In₂Pd₅ (No. 72) / r²SCAN / cell volume per atom: 17 A^3/atom
Hf₂Mn₃Nb (No. 38), spin-unpolarized / r²SCAN / cell volume per atom: 15 A^3/atom